Simulation summary

Pd4Pt3In (C2/m) by r2SCAN meta-GGA → bulk modulus K 202 GPa
RhPb (P6/mmm) by r2SCAN meta-GGA → bulk modulus K 125 GPa